DFT results

* h-BN (P6_3/mmc), boron-on-nitrogen antisite adjacent to a beryllium-for-boron substitution, at the experimental lattice parameters, charge state +3: DFT-r2SCAN Bader charge of B (mean over 2 atoms 2.9 Å from the defect's centre) 2.21 e, Bader charge of B (one atom 3.1 Å from the defect's centre) 2.20 e, Bader charge of B (mean over 2 atoms 3.5 Å from the defect's centre) 2.20 e, Bader charge of N (mean over 2 atoms 3.5 Å from the defect's centre) -2.22 e
* zincblende GaAs, boron-for-gallium substitution adjacent to an arsenic monovacancy, charge +3, atom: B with 3 As at 2.05 Å, part of the defect: DFT-r2SCAN Bader charge of B (ground state) 0.18 e
* Ti2CN (I4_1/amd), B trapped at a vacancy of N, B with 6 NN Ti, one host atom moved: C_C → C_N: DFT-r2SCAN Bader charge of B -1.61 e, Bader volume of B 12.5 Å³
* ZrN (Fm-3m), B on N's site at the coherent twin boundary through the cations on (111): DFT-r2SCAN Bader charge of B (on the site nearest the fault plane) -2.09 e, distance from B to its nearest atom (on the site nearest the fault plane) 2.277 Å, Bader charge of B (far from the fault) -2.15 e, distance from B to its nearest atom (far from the fault) 2.299 Å, relaxation volume (far from the fault) 4.7 Å³
* Mo3Si (Pm-3n), B trapped at a vacancy of Si, B coordinated by 12 Mo: DFT-r2SCAN Bader charge of B -0.84 e, Bader volume of B 11.7 Å³
* TaN (P-62m), diffusion of interstitial boron, at rest: B in a N site, N expelled, highest 3D-diffusion saddle, B with 1 N neighbours, host N off lattice sites: DFT-r2SCAN Bader charge of B -0.04 e, Bader volume of B 6.9 Å³